DFT results

r2SCAN+rVV10 run on Cl₅Cs₂OOs (space group I4mm) finished: V/N = 28.0 Å^3/atom
DFT-r2SCAN run on Ag₃GeMg₄ (space group R3̄m) finished: bulk modulus B = 67 GPa
DFT-r2SCAN run on LaPt₂Zn₃ (space group C2/m) finished: resistivity–mean free path product along the worst axis = 30.1 ×10⁻¹⁶ Ω m²
r2SCAN+rVV10 run on Cr₂RhTe₆ (space group P3̄1m) finished: DOS at EF = 0.48 per eV per atom
r2SCAN+SOC run on CrGa₂Pt₉ (space group P4/mmm) finished: magnetocrystalline anisotropy constant = 0.55 MJ/m³, MCA energy = 0.62 meV per magnetic atom, net spin magnetization = 0.18 T
DFT-HSE06 run on CoO₈P₂W (space group P2₁/m) finished: largest unsigned sphere-projected magnetic moment among cobalt sites = 2.59 μB, largest unsigned sphere-projected magnetic moment among tungsten sites = 0.94 μB
DFT-r2SCAN run on LaAgAl2 (space group Cmcm) finished: imaginary part of the interband dielectric function at 0.5 eV = 49, imaginary part of the interband dielectric function at 0.75 eV = 24, imaginary part of the interband dielectric function at 1 eV = 21, imaginary part of the interband dielectric function at 1.25 eV = 21, imaginary part of the interband dielectric function at 1.5 eV = 18, imaginary part of the interband dielectric function at 2 eV = 16
r2SCAN+rVV10 run on ordered La₂GeSe₀.₅S₀.₅ (space group P2/m) finished: shear modulus G = 37.0 GPa, modulus of elasticity in tension = 93.3 GPa, Poisson's ratio = 0.26, theoretical density = 5.81 g cm⁻³, bulk modulus −V(∂P/∂V) = 64.6 GPa, elastic anisotropy (universal index) = 1.1
r2SCAN+U run on CoO₁₃Te₆ (space group P1̄) finished: Co-site μ_spin magnitude (incl. SOC) = 2.62 μB
DFT-r2SCAN run on MoTa₇ (space group C2/m) finished: shear modulus G = 70.4 GPa, modulus of elasticity in tension = 190 GPa, Poisson's ratio = 0.35, theoretical density = 16 g cm⁻³, bulk modulus −V(∂P/∂V) = 209 GPa, elastic anisotropy (universal index) = 0.03
DFT-r2SCAN run on Rh₂Zn (space group C2/m) finished: C_abs/V of a small sphere in water (400–700 nm) = 11 μm²/μm³, C_abs/V of a small sphere in water (700–1350 nm) = 2.9 μm²/μm³
DFT-r2SCAN run on AgHfNZr₂ (space group P4/mmm) finished: Bader volume averaged over Hf sites = 16.6 Å³, Bader volume averaged over Zr sites = 15.7 Å³, Bader volume averaged over Ag sites = 27.6 Å³, Bader volume averaged over N sites = 12.2 Å³
DFT-HSE06 run on zircon-type erbium(III) phosphate (remark: 4f levels left out) finished: calculated band-gap energy = 8.09 eV
DFT-r2SCAN run on AsPd₆Zn (space group P4/mmm) finished: Bader partial charge averaged over Pd sites = -0.13 e, Bader partial charge averaged over Zn sites = 0.57 e, Bader partial charge averaged over As sites = 0.21 e
DFT-r2SCAN run on Ca₂Ga₂Si (space group C2/m) finished: Bader volume averaged over Ca sites = 15.1 Å³, Bader volume averaged over Ga sites = 28.8 Å³, Bader volume averaged over Si sites = 28.2 Å³
r2SCAN+rVV10 run on HIPaSe (space group R3m) finished: saturation magnetisation μ_0M_s = 0.12 T, spin polarization at the Fermi level = 100 %
r2SCAN+rVV10 run on Cl₆Eu₄O (space group P6₃mc) finished: calculated band-gap energy = 1.30 eV
DFT-r2SCAN run on BiCuO₂ (space group R3̄m) finished: r2SCAN Eg w/o SOC = 0.73 eV
DFT-r2SCAN run on AlIr₂Mn₂SiTi₂ (space group P4̄m2) finished: Vzz(Mn) = 6.34 ×10²¹ V/m², asymmetry parameter η of the Mn EFG tensor = 0.18, modulus of the manganese nuclear quadrupole coupling e²Qq/h = 50.6 MHz, highest Mn NQR frequency = 15.1 MHz, Vzz(Al) = 0.20 ×10²¹ V/m², asymmetry parameter η of the Al EFG tensor = 0.83
DFT-r2SCAN run on NpPS (space group Cm) finished: degree of spin polarization of the current = 13 %
r2SCAN+U shifted to the HSE06 gap run on In3CrO6 (space group R-3) finished: n∞ = 2.02, electronic dielectric constant = 4.08, real part of the complex refractive index at 589 nm = 2.07, long-wavelength Δn = 0.021, birefringence at a wavelength of 589 nm = 0.023, Abbe number = 28
DFT-r2SCAN run on YPdAs (space group P63/mmc) finished: Bader volume averaged over Y sites = 15.2 Å³, Bader volume averaged over Pd sites = 21.4 Å³, Bader volume averaged over As sites = 23.5 Å³
DFT-r2SCAN run on IrLa₃Mg (space group P1̄) finished: V/N = 31.3 Å^3/atom
r2SCAN+rVV10 run on ordered BaSe₀.₅S₀.₅ (space group Pmmn) finished: elastic constant C44 = 17.2 GPa, elastic constant C55 = 42.4 GPa, elastic constant C66 = 17.2 GPa